First-principles data

## antipolar orthorhombic (Pbca) ZrO2 with Al on 12.5% of the cation sites, Si on 6.25% of the cation sites and compensating vacancies on 3.12% of the O sites, stress-free, one quasi-random Zr26Al4Si2O62 cell
r²SCAN+rVV10 results
remark: not checked against measurements; the polar phase is strongly distorted
total energy relative to the ferroelectric orthorhombic phase (Pca21): -38.2 meV per formula unit

## Hf0.5Zr0.5O2 with the monoclinic P21/c structure and dual cation substitution by Sc (12.5%) and Ta (12.5%), zero pressure, one Hf12Zr12Sc4Ta4O64 SQS
LDA results
remark: not checked against measurements
total energy relative to the ferroelectric orthorhombic phase (Pca21): -46.8 meV per formula unit

## tetragonal (P42/nmc) ZrO2 with Er on 12.5% of the cation sites and compensating vacancies on 3.12% of the O sites, stress-free, one quasi-random Zr28Er4O62 cell
PBEsol results
remark: the same calculation in r2SCAN+rVV10 missed its lab check; a more distorted form of the stress-free polar phase is lower
total energy relative to the ferroelectric orthorhombic phase (Pca21): -46.7 meV per formula unit

## tetragonal ZrO2:Ce (P42/nmc, Ce at 18.8% of cations), zero pressure, one Zr26Ce6O64 SQS
LDA results
remark: the same calculation in r2SCAN+rVV10 missed its lab check
total energy relative to the ferroelectric orthorhombic phase (Pca21): -30.9 meV per formula unit

## tetragonal (P42/nmc) Hf0.5Zr0.5O2 with B on 6.25% of the cation sites and compensating vacancies on 1.56% of the O sites, stress-free, one quasi-random Hf15Zr15B2O63 cell
PBEsol results
remark: the same calculation in r2SCAN+rVV10 missed its lab check; the tetragonal cell is distorted, and is tetragonal only on average
total energy relative to the ferroelectric orthorhombic phase (Pca21): -7.7 meV per formula unit

## cadmium-doped Hf0.5Zr0.5O2, monoclinic P21/c polymorph, 6.25% cation-site substitution, 3.12% of O sites vacant as compensation, zero pressure, one Hf15Zr15Cd2O62 SQS
HSE06 on r²SCAN+rVV10 geometries results
remark: not checked against measurements
total energy relative to the ferroelectric orthorhombic phase (Pca21): -61.3 meV per formula unit

## (La, F)-codoped Pbcn Hf0.5Zr0.5O2 with 6.25% of the cations replaced by La and 3.12% of the anions by F, zero pressure, one Hf15Zr15La2O62F2 SQS
r2SCAN results
remark: not checked against measurements
total energy relative to the ferroelectric orthorhombic phase (Pca21): 38.6 meV per formula unit

## ZrO2 with the monoclinic P21/c structure and dual cation substitution by Gd (3.12%) and Ta (3.12%), zero pressure, one Zr30GdTaO64 SQS
LDA results
remark: not checked against measurements
total energy relative to the ferroelectric orthorhombic phase (Pca21): -35.9 meV per formula unit

## tetragonal P42/nmc phase of ZrO2 with Al on 6.25% of the cation sublattice, 1.56% of O sites vacant for charge compensation and a further 3.12% vacant without compensation, zero pressure, one Zr30Al2O61 SQS
PBEsol results
remark: the same calculation in r2SCAN+rVV10 missed its lab check
total energy relative to the ferroelectric orthorhombic phase (Pca21): 11.6 meV per formula unit

## tetragonal (P42/nmc) Hf0.5Zr0.5O2 with Co on 6.25% of the cation sites and compensating vacancies on 3.12% of the O sites, stress-free, one quasi-random Hf15Zr15Co2O62 cell
PBEsol results
remark: the same calculation in r2SCAN+rVV10 missed its lab check
total energy relative to the ferroelectric orthorhombic phase (Pca21): 2.9 meV per formula unit

## Y/Ta co-doped tetragonal ZrO2 (P42/nmc) with 6.25% Y and 6.25% Ta on the cation sites, zero pressure, one Zr28Y2Ta2O64 SQS
r²SCAN+rVV10 results
remark: this method missed its lab check
total energy relative to the ferroelectric orthorhombic phase (Pca21): 16.9 meV per formula unit

## antipolar Pbca phase of Hf0.5Zr0.5O2 with Ni substituted on 9.38% of the cation sites and 4.69% of the O sites vacant for charge compensation, zero pressure, one Zr15Hf14Ni3O61 SQS
PBEsol results
remark: not checked against measurements; a structure wasn't relaxed in its final electronic state; an electronic state is unsure
total energy relative to the ferroelectric orthorhombic phase (Pca21): -21.2 meV per formula unit

## non-polar orthorhombic (Pbcn) HfO2 with uncompensated vacancies on 4.69% of the O sites, stress-free, Hf32O61 cell
r2SCAN results
remark: not checked against measurements
total energy relative to the ferroelectric orthorhombic phase (Pca21): 60.9 meV per formula unit

## tetragonal (P42/nmc) ZrO2 with Ti on 9.38% of the cation sites, stress-free, one quasi-random Zr29Ti3O64 cell
r2SCAN results
remark: the same calculation in r2SCAN+rVV10 missed its lab check
total energy relative to the ferroelectric orthorhombic phase (Pca21): 10.6 meV per formula unit

## monoclinic (P21/c) HfO2 with Cd on 9.38% of the cation sites and compensating vacancies on 4.69% of the O sites, stress-free, one quasi-random Hf29Cd3O61 cell
PBEsol results
remark: not checked against measurements
total energy relative to the ferroelectric orthorhombic phase (Pca21): -32.8 meV per formula unit

## Al-doped monoclinic Hf0.5Zr0.5O2 (P21/c) with 6.25% of cation sites doped, charge-compensating O vacancies on 1.56% of O sites and uncompensated O vacancies on a further 3.12%, zero pressure, one Hf15Zr15Al2O61 SQS
r²SCAN+rVV10 results
remark: not checked against measurements
total energy relative to the ferroelectric orthorhombic phase (Pca21): -6.1 meV per formula unit